Relaxed structures from a DFT study of Zr on W's site at the 1/2⟨111⟩ edge dislocation in W (Im-3m)

They can include metastable forms and reference structures, such as a clean host or a free molecule. Learned potentials proposed many of the starting structures, and made any amorphous part.

The defect in the dipole's cell (W608Zr), relaxed in PBEsol with the first 428 atoms held:
609
Lattice="39.8148 0 0 0.4843 31.2347 -2.5757 0 0 7.7272" pbc="T T T"
W 0.711 15.689 -1.291
W 3.355 15.82 -1.294
W 6.01 15.929 -1.294
W 14.012 15.882 -1.284
W 8.679 15.984 -1.291
W 11.351 15.967 -1.287
W 27.293 19.743 -1.307
W 29.903 19.706 -1.28
W 32.508 19.807 -1.268
W 24.691 19.888 -1.308
W 22.074 20.048 -1.298
W 35.114 19.969 -1.275
W 37.748 20.111 -1.284
W 0.592 20.234 -1.29
W 19.429 20.182 -1.291
W 3.272 20.339 -1.292
W 16.762 20.297 -1.286
W 5.967 20.417 -1.292
W 11.377 20.444 -1.288
W 14.076 20.389 -1.286
W 8.672 20.455 -1.29
W 28.317 24.322 -1.302
W 25.301 24.433 -1.316
W 34.634 24.493 -1.264
W 22.467 24.559 -1.307
W 37.432 24.606 -1.277
W 0.388 24.712 -1.285
W 19.688 24.675 -1.297
W 3.152 24.807 -1.289
W 16.925 24.777 -1.291
W 5.909 24.88 -1.291
W 8.663 24.918 -1.29
W 11.415 24.911 -1.289
W 14.168 24.861 -1.289
W 28.538 28.661 -1.29
W 31.413 28.692 -1.287
W 25.661 28.755 -1.287
W 34.294 28.822 -1.287
W 22.781 28.905 -1.29
W 19.92 29.047 -1.291
W 37.164 28.962 -1.287
W 40.011 29.091 -1.287
W 3.028 29.21 -1.289
W 17.08 29.177 -1.29
W 5.849 29.31 -1.29
W 14.257 29.289 -1.29
W 8.653 29.368 -1.291
W 11.45 29.361 -1.29
W 31.744 24.36 -1.244
W 5.374 9.097 -0.057
W 7.901 9.272 -0.063
W 26.541 22.045 -0.076
W 0.574 0.068 -0.001
W 17.627 0.074 -0.002
W 3.426 0.197 -0.001
W 14.772 0.211 -0.003
W 6.273 0.311 -0.003
W 11.928 0.324 0
W 9.102 0.365 -0.002
W 34.573 4.195 0
W 37.372 4.295 -0.003
W 0.37 4.408 -0.006
W 3.21 4.536 -0.01
W 6.105 4.687 -0.01
W 12.079 4.715 -0.001
W 9.093 4.819 0
W 37.193 8.722 -0.002
W 39.901 8.827 -0.008
W 2.76 8.949 -0.023
W 10.375 9.293 0.041
W 37.052 13.234 0.002
W 39.701 13.363 0
W 2.523 13.502 -0.004
W 5.157 13.643 -0.005
W 7.801 13.742 -0.004
W 13.098 13.666 0.002
W 10.452 13.753 0
W 31.679 17.526 0.002
W 34.318 17.644 0.003
W 36.952 17.787 0.001
W 18.472 17.949 0.001
W 39.592 17.923 -0.003
W 2.43 18.047 -0.005
W 5.097 18.148 -0.005
W 15.82 18.071 0.002
W 7.779 18.21 -0.003
W 10.468 18.217 0
W 13.151 18.166 0.002
W 29.042 21.943 -0.008
W 23.981 22.227 -0.038
W 34.084 22.199 0.041
W 36.724 22.337 0.015
W 21.334 22.366 -0.014
W 18.644 22.481 -0.005
W 39.41 22.452 0.003
W 2.308 22.552 -0.002
W 5.031 22.632 -0.004
W 15.933 22.578 -0.001
W 7.758 22.681 -0.003
W 10.486 22.687 -0.001
W 13.212 22.651 0
W 27.516 26.477 0.012
W 30.499 26.459 -0.01
W 24.566 26.638 -0.007
W 33.462 26.607 0.008
W 21.699 26.785 -0.009
W 36.336 26.751 0.008
W 18.875 26.91 -0.005
W 39.164 26.873 0.003
W 2.158 26.983 0
W 16.072 27.02 -0.002
W 4.952 27.076 -0.002
W 7.733 27.134 -0.003
W 10.508 27.145 -0.002
W 13.285 27.104 -0.001
W 33.269 30.965 0
W 36.119 31.087 -0.002
W 38.972 31.217 -0.001
W 12.895 9.13 0.063
W 31.534 22.019 0.076
W 7.845 6.914 1.249
W 33.685 1.962 1.288
W 36.509 2.071 1.286
W 39.346 2.193 1.285
W 2.385 2.325 1.284
W 13.895 2.44 1.286
W 5.261 2.468 1.286
W 8.141 2.579 1.282
W 11.014 2.568 1.288
W 36.365 6.465 1.286
W 39.13 6.564 1.281
W 2.091 6.674 1.271
W 4.908 6.789 1.259
W 11.331 6.902 1.325
W 36.219 10.936 1.29
W 38.894 11.047 1.287
W 1.731 11.175 1.279
W 4.355 11.326 1.27
W 6.958 11.479 1.267
W 9.565 11.543 1.288
W 12.173 11.461 1.306
W 33.473 15.345 1.292
W 36.124 15.464 1.291
W 38.766 15.598 1.287
W 1.592 15.734 1.284
W 14.896 15.844 1.292
W 4.239 15.86 1.281
W 12.24 15.945 1.29
W 6.899 15.955 1.283
W 9.57 15.986 1.287
W 28.16 19.714 1.275
W 30.771 19.728 1.302
W 25.556 19.831 1.266
W 33.374 19.86 1.307
W 22.949 19.998 1.275
W 35.988 20.02 1.298
W 20.313 20.139 1.283
W 38.631 20.154 1.289
W 1.483 20.271 1.284
W 17.653 20.261 1.288
W 4.169 20.369 1.283
W 6.868 20.435 1.285
W 12.278 20.431 1.289
W 14.973 20.361 1.29
W 9.574 20.457 1.287
W 29.625 24.324 1.299
W 26.275 24.381 1.25
W 32.724 24.407 1.321
W 23.402 24.52 1.266
W 35.573 24.531 1.308
W 20.612 24.637 1.277
W 38.357 24.643 1.295
W 1.309 24.746 1.289
W 17.845 24.745 1.283
W 4.072 24.835 1.286
W 15.086 24.836 1.286
W 6.828 24.898 1.285
W 9.58 24.921 1.286
W 12.332 24.899 1.287
W 26.622 28.713 1.289
W 29.496 28.659 1.29
W 32.372 28.73 1.287
W 23.739 28.855 1.287
W 35.253 28.87 1.289
W 20.871 29.001 1.285
W 38.115 29.006 1.289
W 1.141 29.131 1.288
W 18.025 29.135 1.285
W 3.97 29.246 1.286
W 6.786 29.336 1.285
W 12.383 29.343 1.285
W 15.196 29.255 1.286
W 9.586 29.374 1.285
W 3.644 8.994 2.544
W 6.228 9.16 2.504
W 8.746 9.3 2.54
W 27.375 21.99 2.507
W 24.843 22.174 2.525
W 1.525 0.112 2.575
W 4.377 0.238 2.574
W 15.724 0.166 2.573
W 7.218 0.338 2.571
W 12.874 0.291 2.574
W 10.042 0.362 2.574
W 35.505 4.226 2.575
W 38.308 4.331 2.572
W 1.313 4.449 2.568
W 4.167 4.583 2.566
W 7.089 4.737 2.574
W 13.058 4.661 2.581
W 10.076 4.81 2.566
W 38.098 8.755 2.572
W 0.982 8.865 2.564
W 11.222 9.255 2.642
W 35.28 13.158 2.579
W 37.936 13.276 2.577
W 0.766 13.408 2.574
W 3.401 13.55 2.571
W 13.976 13.623 2.578
W 6.037 13.683 2.571
W 11.336 13.732 2.577
W 8.685 13.758 2.573
W 32.56 17.559 2.578
W 35.196 17.692 2.578
W 37.831 17.834 2.575
W 0.66 17.966 2.572
W 16.705 18.033 2.577
W 3.317 18.084 2.57
W 14.043 18.138 2.578
W 5.99 18.174 2.571
W 8.675 18.219 2.573
W 11.364 18.205 2.576
W 29.852 21.943 2.608
W 32.369 22.081 2.645
W 34.953 22.248 2.605
W 22.222 22.323 2.556
W 19.544 22.444 2.569
W 37.614 22.377 2.585
W 0.498 22.487 2.577
W 16.838 22.548 2.574
W 3.215 22.581 2.572
W 14.12 22.63 2.576
W 5.939 22.653 2.572
W 8.667 22.688 2.573
W 11.395 22.68 2.575
W 28.518 26.434 2.583
W 31.505 26.505 2.575
W 25.536 26.583 2.568
W 22.649 26.739 2.566
W 34.427 26.659 2.583
W 37.282 26.793 2.581
W 19.814 26.871 2.57
W 40.102 26.911 2.577
W 3.09 27.016 2.574
W 17.005 26.986 2.572
W 5.88 27.1 2.573
W 8.658 27.144 2.573
W 11.433 27.137 2.574
W 14.212 27.08 2.574
W 31.377 30.904 2.578
W 34.218 31.004 2.575
W 37.07 31.13 2.574
W 3.022 6.712 3.841
W 5.87 6.835 3.829
W 5.223 11.382 3.842
W 7.826 11.514 3.846
W 26.424 19.783 3.842
W 23.821 19.945 3.847
W 27.263 24.342 3.824
W 24.346 24.479 3.839
W 21.538 24.598 3.849
W 34.625 1.996 3.863
W 37.454 2.111 3.861
W 0.48 2.236 3.86
W 3.342 2.372 3.86
W 14.856 2.39 3.862
W 6.223 2.512 3.862
W 11.973 2.532 3.86
W 9.099 2.584 3.859
W 37.286 6.497 3.86
W 0.238 6.599 3.854
W 8.96 6.919 3.85
W 12.319 6.864 3.899
W 37.113 10.971 3.865
W 39.78 11.088 3.86
W 2.609 11.222 3.852
W 13.041 11.413 3.883
W 10.437 11.53 3.874
W 34.358 15.382 3.868
W 37.005 15.508 3.865
W 39.646 15.643 3.862
W 2.473 15.778 3.858
W 15.778 15.802 3.867
W 5.124 15.897 3.857
W 13.127 15.916 3.867
W 7.788 15.974 3.86
W 10.46 15.981 3.864
W 29.031 19.7 3.86
W 31.639 19.763 3.882
W 34.242 19.916 3.879
W 21.195 20.095 3.856
W 36.866 20.067 3.87
W 18.542 20.222 3.863
W 39.518 20.195 3.863
W 2.377 20.306 3.859
W 15.868 20.331 3.865
W 5.068 20.395 3.859
W 7.77 20.447 3.861
W 13.178 20.412 3.865
W 10.476 20.453 3.863
W 30.748 24.329 3.899
W 33.686 24.453 3.89
W 36.505 24.568 3.879
W 18.767 24.71 3.857
W 39.28 24.678 3.868
W 2.231 24.778 3.863
W 16.005 24.808 3.861
W 4.99 24.859 3.861
W 7.746 24.911 3.861
W 10.498 24.919 3.862
W 13.25 24.882 3.862
W 27.58 28.676 3.862
W 30.454 28.664 3.868
W 24.7 28.804 3.863
W 33.333 28.774 3.864
W 36.209 28.917 3.865
W 21.824 28.954 3.861
W 39.063 29.049 3.864
W 18.971 29.092 3.86
W 2.086 29.171 3.863
W 16.137 29.217 3.861
W 4.91 29.28 3.861
W 13.319 29.319 3.861
W 7.72 29.356 3.861
W 10.518 29.371 3.861
W 16.676 0.12 5.149
W 5.325 0.277 5.149
W 13.822 0.253 5.149
W 8.161 0.356 5.148
W 36.438 4.259 5.149
W 39.246 4.369 5.146
W 2.259 4.491 5.142
W 5.133 4.634 5.141
W 11.078 4.768 5.137
W 39.001 8.79 5.146
W 1.873 8.905 5.135
W 4.513 9.043 5.108
W 7.064 9.223 5.073
W 1.645 13.455 5.149
W 4.278 13.598 5.146
W 6.918 13.717 5.147
W 38.711 17.879 5.149
W 1.544 18.008 5.147
W 4.206 18.118 5.146
W 6.884 18.195 5.147
W 28.222 21.951 5.107
W 25.703 22.115 5.086
W 23.107 22.277 5.124
W 20.442 22.406 5.141
W 17.742 22.515 5.148
W 4.122 22.608 5.147
W 6.848 22.669 5.148
W 29.501 26.424 5.149
W 23.604 26.691 5.143
W 20.755 26.829 5.144
W 17.939 26.949 5.147
W 6.806 27.119 5.148
W 9.583 27.148 5.149
W 15.141 27.052 5.149
W 39.438 0.025 5.15
W 2.475 0.155 5.151
W 10.984 0.347 5.151
W 14.028 4.606 5.156
W 8.095 4.783 5.159
W 36.287 8.69 5.151
W 12.057 9.2 5.225
W 9.556 9.3 5.156
W 36.167 13.195 5.154
W 38.819 13.319 5.152
W 12.218 13.703 5.154
W 9.568 13.762 5.15
W 33.439 17.599 5.154
W 36.074 17.739 5.153
W 17.589 17.992 5.153
W 14.932 18.106 5.154
W 9.572 18.221 5.15
W 12.259 18.189 5.153
W 30.696 21.97 5.212
W 33.223 22.145 5.207
W 35.836 22.293 5.172
W 38.511 22.415 5.157
W 1.403 22.52 5.151
W 15.027 22.606 5.151
W 9.577 22.69 5.15
W 12.304 22.668 5.151
W 26.515 26.529 5.15
W 32.489 26.555 5.159
W 35.384 26.706 5.16
W 38.225 26.834 5.155
W 1.223 26.947 5.152
W 4.022 27.047 5.15
W 12.358 27.123 5.15
W 32.322 30.931 5.152
W 35.168 31.045 5.15
W 38.021 31.173 5.15
W 35.567 2.032 6.438
W 38.399 2.151 6.436
W 1.431 2.28 6.436
W 4.301 2.42 6.437
W 12.933 2.49 6.436
W 7.182 2.55 6.436
W 10.057 2.582 6.439
W 35.444 6.435 6.438
W 38.208 6.53 6.435
W 1.163 6.636 6.426
W 3.961 6.749 6.413
W 6.849 6.882 6.393
W 35.324 10.903 6.442
W 38.005 11.008 6.439
W 0.849 11.131 6.433
W 3.483 11.273 6.424
W 6.089 11.435 6.417
W 8.694 11.537 6.429
W 35.241 15.422 6.443
W 37.886 15.553 6.44
W 13.293 6.811 6.466
W 10.273 6.922 6.451
W 11.304 11.501 6.455
W 16.658 15.759 -1.285
W 26.239 4.118 0.001
W 29.016 4.092 0.001
W 31.791 4.122 0.001
W 23.449 4.183 -0.003
W 20.65 4.288 -0.001
W 17.835 4.412 0.004
W 14.99 4.553 0.006
W 23.552 8.638 -0.031
W 26.301 8.575 -0.016
W 29.027 8.553 -0.008
W 31.75 8.574 0.002
W 34.476 8.634 0.001
W 20.843 8.729 0.003
W 18.15 8.838 0.01
W 15.488 8.968 0.026
W 29.027 13.025 0.001
W 31.714 13.049 0.002
W 23.66 13.147 -0.008
W 26.338 13.057 -0.001
W 34.391 13.125 0.003
W 21.003 13.259 -0.007
W 18.361 13.387 -0.002
W 15.73 13.528 0.002
W 26.379 17.542 -0.004
W 29.029 17.483 -0.001
W 23.743 17.67 -0.005
W 21.111 17.815 -0.002
W 27.612 30.894 -0.001
W 30.435 30.885 0.002
W 24.773 30.99 0.001
W 21.919 31.122 0.001
W 25.277 1.922 1.288
W 28.079 1.87 1.288
W 30.877 1.885 1.288
W 22.456 2.023 1.288
W 19.619 2.149 1.289
W 16.769 2.289 1.288
W 25.361 6.327 1.269
W 28.107 6.32 1.284
W 30.854 6.331 1.288
W 22.58 6.424 1.285
W 33.607 6.383 1.288
W 19.818 6.526 1.291
W 17.055 6.646 1.302
W 14.246 6.764 1.31
W 28.127 10.794 1.283
W 30.829 10.797 1.288
W 33.53 10.848 1.29
W 22.72 10.926 1.28
W 25.429 10.864 1.267
W 20.047 11.03 1.286
W 17.399 11.149 1.295
W 14.774 11.3 1.302
W 25.47 15.331 1.282
W 28.136 15.264 1.285
W 30.809 15.271 1.289
W 22.817 15.447 1.282
W 20.175 15.58 1.286
W 17.538 15.714 1.29
W 18.579 0.027 2.574
W 27.171 4.097 2.578
W 29.941 4.096 2.576
W 32.718 4.142 2.576
W 24.384 4.154 2.575
W 21.583 4.25 2.574
W 18.777 4.371 2.579
W 15.944 4.504 2.583
Zr 24.477 8.611 2.573
W 27.242 8.563 2.574
W 29.93 8.555 2.574
W 32.661 8.59 2.576
W 21.718 8.697 2.576
W 35.382 8.661 2.577
W 19.05 8.799 2.583
W 16.37 8.921 2.594
W 13.753 9.071 2.625
W 27.237 13.047 2.576
W 29.923 13.027 2.577
W 24.553 13.117 2.571
W 32.608 13.069 2.578
W 21.886 13.221 2.569
W 19.241 13.342 2.573
W 16.606 13.48 2.577
W 27.261 17.513 2.572
W 29.912 17.485 2.577
W 24.62 17.622 2.571
W 21.988 17.767 2.573
W 19.353 17.905 2.576
W 28.554 30.879 2.577
W 25.721 30.95 2.575
W 22.871 31.076 2.577
W 20.014 31.214 2.575
W 26.214 1.896 3.865
W 29.013 1.865 3.864
W 31.811 1.905 3.864
W 23.399 1.986 3.864
W 20.569 2.107 3.865
W 17.722 2.241 3.864
W 26.275 6.332 3.867
W 29.026 6.314 3.865
W 31.771 6.345 3.863
W 23.495 6.375 3.883
W 34.526 6.407 3.863
W 20.741 6.495 3.87
W 17.98 6.606 3.873
W 15.191 6.724 3.884
W 26.326 10.825 3.865
W 29.03 10.794 3.864
W 31.73 10.808 3.864
W 23.612 10.916 3.876
W 34.428 10.874 3.866
W 20.937 10.988 3.864
W 18.281 11.106 3.867
W 15.647 11.247 3.875
W 26.358 15.303 3.86
W 29.029 15.26 3.863
W 31.699 15.289 3.866
W 23.7 15.404 3.858
W 21.057 15.532 3.861
W 18.418 15.669 3.864
W 28.122 8.556 5.149
W 22.776 13.175 5.145
W 20.122 13.298 5.148
W 28.145 17.492 5.149
W 25.499 17.58 5.147
W 22.866 17.717 5.147
W 25.316 4.131 5.154
W 28.093 4.09 5.154
W 30.867 4.105 5.153
W 22.522 4.221 5.15
W 33.645 4.167 5.151
W 19.715 4.33 5.153
W 16.893 4.458 5.158
W 25.402 8.591 5.178
W 30.843 8.562 5.15
W 33.567 8.611 5.153
W 22.655 8.665 5.164
W 19.944 8.763 5.162
W 17.26 8.878 5.163
W 14.614 9.017 5.188
W 28.132 13.034 5.154
W 30.82 13.036 5.154
W 25.45 13.087 5.151
W 33.5 13.094 5.154
W 17.484 13.432 5.151
W 14.854 13.577 5.154
W 30.797 17.501 5.153
W 20.232 17.862 5.151
W 26.667 30.918 5.15
W 29.495 30.875 5.152
W 23.823 31.031 5.153
W 20.967 31.168 5.151
W 27.148 1.877 6.44
W 29.945 1.872 6.441
W 32.748 1.931 6.44
W 24.338 1.954 6.44
W 21.512 2.062 6.44
W 18.672 2.195 6.44
W 15.812 2.338 6.439
W 27.193 6.324 6.435
W 29.938 6.322 6.438
W 24.429 6.373 6.439
W 32.689 6.362 6.44
W 21.659 6.459 6.445
W 18.901 6.568 6.448
W 27.229 10.806 6.434
W 29.929 10.791 6.438
W 32.631 10.826 6.441
W 24.52 10.864 6.436
W 21.825 10.955 6.439
W 19.163 11.065 6.442
W 16.52 11.197 6.448
W 27.248 15.282 6.436
W 29.919 15.261 6.441
W 32.587 15.315 6.443
W 24.584 15.363 6.433
W 21.935 15.491 6.434
W 19.297 15.624 6.438
W 16.125 6.685 6.457
W 13.905 11.357 6.458
